First-principles data

CoPtAl5 [Cm] by MACE-MPA-0 (machine-learned potential) => lowest zone-center optical phonon frequency (negative if imaginary) 64.36 cm⁻¹
MoWCo4 [F-43m] by MACE-MPA-0 (machine-learned potential) => lowest zone-center optical phonon frequency (negative if imaginary) 28.93 cm⁻¹
TaPtSi [#216], on the lattice of TaNiSi by MACE-MPA-0 (machine-learned potential) => lowest zone-center optical phonon frequency (negative if imaginary) 248.1 cm⁻¹
NaAlSi [#129], -0.75% uniaxial strain along [001] by PBEsol => lowest zone-center optical phonon frequency (negative if imaginary) 109.5 cm⁻¹
BN [F-43m], +1.2% uniaxial strain along [110] by non-SCC DFTB (tight binding) => lowest zone-center optical phonon frequency (negative if imaginary) 820.4 cm⁻¹
GeSi5C6 [#156], -4.5% biaxial strain in the (0001) plane, other dimensions held by GFN1-xTB (tight binding) => lowest zone-center optical phonon frequency (negative if imaginary) 102.3 cm⁻¹
hcp Rh [P63/mmc] by BLYP => lowest zone-center optical phonon frequency (negative if imaginary) 127.1 cm⁻¹
alpha-cristobalite SiO2 by PBEsol => lowest zone-center optical phonon frequency (negative if imaginary) 37.10 cm⁻¹